First-principles data

We ran DFT-HSE06 on As replacing Al (As_Al) in aluminium nitride (charge -3, spin 1/2, about C1 symmetry, nucleus: Al with 4 N at 1.81 to 1.90 Å, 3.22 Å from the atom with the most spin) (remark: this charge is never the stable one; the isotropic part lacks core polarization) and found that its isotropic hyperfine parameter a for ²⁷Al is 30.5 MHz and its axial part b of the aluminum-27 hyperfine interaction (A∥ = A_iso + 2b) is 1.83 MHz.
We ran DFT-HSE06 on C on Al's site in α-Al2O3 (R-3c) (charge 0, spin 1/2, about C3 symmetry, nucleus: Al with 6 O at 1.83 to 1.97 Å, 2.95 Å from the atom with the most spin, mean of 3 alike) (remark: the isotropic part lacks core polarization) and found that its isotropic hyperfine parameter a for ²⁷Al is 5.98 MHz and its axial part b of the aluminum-27 hyperfine interaction (A∥ = A_iso + 2b) is 0.97 MHz.